Computed values

RPBE//r²SCAN+rVV10 run on NiCl2(10-14) surface, reaction Ni* + CNCH3(g) → Ni(CNCH3)* at a top Ni atom (originally bonded to 5 Cl), 1.44 nm² cell (remark: not checked against measurements) finished: reaction energy of the ligand's uptake = -0.75 eV
HSE06 on r²SCAN geometries run on a-In–Ga–Zn–O with cation ratio In:Ga:Zn = 3:1:2, O atom (bonded to 2 In and 1 Ga at 1.82 to 2.16 Å), defect-free, quenched sample 1 (remark: such values missed their lab check; a learned potential made the glass) finished: C_Q(¹⁷O) = 4.58 MHz
ωB97M-V without VV10//ωB97X-D3(BJ) run on gaseous Si(OH)(OMe)3, name: hydroxytrimethoxysilane (remark: not checked against measurements) finished: orientationally averaged static electronic polarizability = 11.3 Å3
LC-ωPBE-D3(BJ)/SMD//B3LYP-D4 with no outer waters run on aqueous conversion of [In(NH2OH)(OH)(H2O)4]²⁺ (octahedral, singlet, ligand bound by 1 O on N, protonated at amine N) to [In(NH2OH)(OH)(H2O)5]²⁺ (pentagonal bipyramidal, singlet, ligand bound by 1 amine N, protonated at O on N), balanced by liquid water; ligand, in any protonation state: hydroxylamine (remark: not checked against measurements) finished: standard Gibbs free energy change at 25 °C = 31.8 kJ mol⁻¹
scalar-relativistic CCSD(T) run on Sr + Sn system (two neutral atoms in free space), lowest electronic state found, relative to the separate atoms (remark: not checked against measurements) finished: potential energy of interaction with the atoms 1.5 Å apart = 35.95 eV, potential energy of interaction with the atoms 1.6 Å apart = 25.23 eV, potential energy of interaction with the atoms 1.8 Å apart = 12.60 eV, potential energy of interaction with the atoms 2 Å apart = 6.420 eV, potential energy of interaction with the atoms 2.2 Å apart = 3.333 eV, potential energy of interaction with the atoms 2.4 Å apart = 1.307 eV
RPBE on r²SCAN+rVV10 geometries run on single K atom on unsupported graphene with a six-carbon pore, one hexagon in size, whose 6 pore-edge atoms are substituted by N (remark: the same calculation in r2SCAN+rVV10 missed its lab check) finished: E_sheet + E_free atom − E_sheet+atom at the most stable site = 4.10 eV, ΔE_min (ref. adatom on pristine sheet) = -3.21 eV
CCSD(T)//PBE0-D3(BJ) run on the gas-phase reaction Zn(NEt2)2 + H2O → Zn(NEt2)(OH) + HNEt2 (remark: not checked against measurements; the saddle lies below the separated products; the reactants first form a complex; the barrier from the reactants' complex may be much higher) finished: one-step barrier height in enthalpy at 298 K with respect to the free reactants = -25.3 kJ mol⁻¹
LAK on r²SCAN geometries run on amorphous InGaZnO4, O atom (bonded to 3 In and 1 Ga; 2.63 Å from the defect) at an O vacancy holding one H (charge -1; as H on metal; the missing O was bonded to 1 In, 1 Ga and 1 Zn; nearest metals In at 1.8 Å, Zn at 1.9 Å, Ga at 2.1 Å, In at 2.7 Å and In at 3.5 Å) (remark: such values missed their lab check; a learned potential made the glass; it may ionize in a larger cell; metals trap two of the electrons, and in HSE06 such forms are almost never as stable as charge +1) finished: C_Q(¹⁷O) = 2.90 MHz
RPBE//rev-vdW-DF2 run on NbBr4 surface species on a NbSi2(10-12) slab with silicon termination (remark: the same calculation in rev-vdW-DF2 missed its lab check on binding energies) finished: harmonic Gibbs free energy of adsorption at 10 Pa and 200 °C = -0.15 eV, harmonic Gibbs free energy of adsorption at 10 Pa and 300 °C = 0.15 eV, harmonic Gibbs free energy of adsorption at 10 Pa and 400 °C = 0.44 eV
HSE06-D3(BJ)//r²SCAN+rVV10 run on otherwise clean Si(001) 2×1 surface with one C atom in the nearest equivalent outermost-layer site not bonded to the site, reaction Cl* + H* → HCl(g) (recombinative desorption) at the two atoms of one dimer (Si-Cl and Si-H), 2.36 nm² cell (remark: r2SCAN+rVV10 missed its lab check on barriers; no saddle was found) finished: activation energy = 2.86 eV
HISS + one-dimensional multiphonon theory with HSE06 coupling run on β-silicon nitride, H–C defect pair (H_i–C_Si), net spin 1 μB at charge 0 and 0 μB at charge -1, in a metastable form at charge 0 (remark: it has rearranged away from the named sites; one charge is never the lowest (negative U); other routes probably dominate; near or past the s-wave limit, so it only shows fast capture; such values missed their lab check badly, and real capture can be far faster) finished: direct non-radiative multiphonon capture cross-section for holes at room temperature, defect initially in charge state -1 = 2.2e-16 cm²
ωB97M-V//ωB97X-D3(BJ) run on complex formed by Zn(CH3)2 and SiH3N(CH3)2 in the gas phase before they exchange ligands to produce Zn(N(CH3)2)(CH3) and SiH3CH3, singlet (remark: not checked against measurements) finished: H − H(separated reactants) at 298 K = -28.9 kJ mol⁻¹
r²SCAN+rVV10 run on bare W(110), reaction Ru(EtCp)2 → C14H17Ru* + H* (by C-H scission; Ru(EtCp)2 = bis(ethylcyclopentadienyl)ruthenium) at a full inhibitor layer of pyridine (bound by pyridine → C5H4N* + ½ H2; 4.7 per nm²), less one molecule per cell,, 1.48 nm² cell (remark: the inhibitors move aside, over an unknown barrier) finished: dTS(C–H), reacting atoms = 1.53 angstrom, dTS(H–W), reacting atoms = 2.51 angstrom, dTS(C–W), reacting atoms = 2.41 angstrom
transition-state theory on ωB97M-V//r²SCAN+rVV10 run on a-HfO2 slab with 6.7 surface OH per nm², reaction O-H* + HfCp(NMe2)3 → O-Hf(C5H5)(NMe2)2* + HNMe2 (HfCp(NMe2)3 = (cyclopentadienyl)tris(dimethylamido)hafnium) at a full inhibitor layer of pivalic acid (bound by tBuCOOH + OH* → C5H9O2* + H2O; 3.3 per nm²), less one molecule per cell,, 1.19 nm² cell, gas at 10 Pa (remark: not checked against measurements; one patch of a glass that a learned potential made; with estimated vibrations) finished: base-10 logarithm of the per-site net rate in s⁻¹ at 150 °C, assuming no competing reactions = -18.5, base-10 logarithm of the per-site net rate in s⁻¹ at 250 °C, assuming no competing reactions = -16.3, base-10 logarithm of the per-site net rate in s⁻¹ at 350 °C, assuming no competing reactions = -14.8
harmonic transition-state theory on rev-vdW-DF2 run on surface reaction COOH_ads → CO2_ads + H_ads on single-crystal Mo(110) (remark: this method missed its lab check on barriers) finished: log10(kf/s⁻¹) at 200 °C = 7.1, log10(kf/s⁻¹) at 300 °C = 8.1, log10(kf/s⁻¹) at 400 °C = 8.8, log10 kb (s⁻¹ per site, unit coverages) at 300 °C = 0.3
r²SCAN+rVV10 run on free-standing (001) slab of monoclinic (P21/c) ZrO2 with 8 cation layers, with 2 × (O replaced by 2 F) on each face per 27 Å² cell (remark: not checked against measurements) finished: cation layer 1–2 spacing change vs. bulk (layer 1 at surface, avg. of both sides) = 0.4 %, cation layer 2–3 spacing change vs. bulk (layer 1 at surface, avg. of both sides) = -0.7 %, cation layer 3–4 spacing change vs. bulk (layer 1 at surface, avg. of both sides) = -0.3 %, cation layer 4–5 spacing change vs. bulk (layer 1 at surface, avg. of both sides) = -0.3 %
scalar-relativistic PBE0 run on Nb + Ta system (two neutral atoms in free space), lowest electronic state found, spin-unrestricted (remark: unlike r2SCAN's) finished: Nα − Nβ at R = 2 Å = 2
r²SCAN run on Cu (copper) (Fm-3m), H_i–S_Cu defect pair, 108-site supercell, 2.49 Å apart, sharing no host neighbours, H beside 5 Cu (remark: not checked against measurements) finished: binding energy (positive for attraction) = -0.032 eV
HSE06 on r²SCAN+rVV10 geometries run on Sc-doped monoclinic Hf0.5Zr0.5O2 (P21/c) with Sc on 6.25% of cation sites and charge-compensating vacancies on 1.56% of O sites, clamped to the polar phase's (001) plane at +3% biaxial strain, in its own lowest orientation, one quasi-random Hf15Zr15Sc2O63 cell (remark: not checked against measurements) finished: HOMO offset relative to the polar Pca2_1 film, with levels aligned at the anions = 0.06 eV, E_CBM − E_CBM(polar Pca21 film), aligned at the anions = 0.11 eV
GGA-PBEsol run on Ca-Ti co-doped wurtzite Al0.67Sc0.33N with 4.17% Ca and 4.17% Ti on the cation sites, stress-free, one quasi-random Al28Sc16Ti2Ca2N48 cell, single domain (remark: not checked against measurements) finished: piezoelectric stress coefficient e33 = 2.79 C m⁻², piezoelectric stress coefficient e31 = -0.72 C m⁻², piezoelectric stress coefficient e15 = -0.25 C m⁻², effective thin-film piezoelectric coefficient e31,f = -2.92 C m⁻²
HSE run on O vacancy in the near-interface region of crystalline monoclinic HfO2(001) on amorphous SiO2, 6.2 Å into the amorphous SiO2 from interface 1, at a site bonded to 2 Si (remark: one site in one model; one charge is only metastable; includes a wider rearrangement of the stack; not converged with the cell's size; this method missed its lab check) finished: +2/+1 transition energy with respect to the valence-band top of monoclinic HfO2 = 6.31 eV, ε(+2/+1) below the conduction band minimum of monoclinic HfO2 = -0.63 eV, (+2/+1) charge transition level above the a-SiO2 VBM = 6.86 eV, E_CBM(a-SiO2) − ε(+2/+1) = 0.61 eV
r²SCAN-D4//ωB97X-D3(BJ) run on gas-phase dissociative electron attachment e⁻ + SiMe3(iPr) → SiMe3⁻ + iPr (remark: not checked against measurements) finished: 0 K thermochemical threshold energy = 2.54 eV
r²SCAN+rVV10//rev-vdW-DF2 run on SiHOC(CH3)(CHC(CH3)(O)) adsorption on Si-terminated NiSi2(111) (remark: the same calculation in rev-vdW-DF2 missed its lab check) finished: energy of formation from CH4(g), H2O(g), SiH4(g) and H2(g) = 3.64 eV
HSE06-D3(BJ)//r²SCAN+rVV10 run on otherwise H-covered Si(001)-2×1 with unrebonded SB steps, reaction SiHCl3(g) → SiCl3* + H* (dissociative adsorption) at two neighbouring atoms of a step's edge (bare Si and bare Si), 4.73 nm² cell (remark: r2SCAN+rVV10 missed its lab check on barriers; a spin crossing wasn't calculated; its electronic state is in doubt) finished: Ea from the adsorbed state = 0.45 eV, transition-state energy relative to the separated reactants = -0.12 eV, reverse barrier = 2.34 eV, energetic span δE, max(Ej − Ei) with state j after state i = 0.45 eV